First-principles data

When LiCuAg6O4 in I222 is calculated with MACE-MPA-0 (machine-learned potential), the volume is 15 Å³ per atom.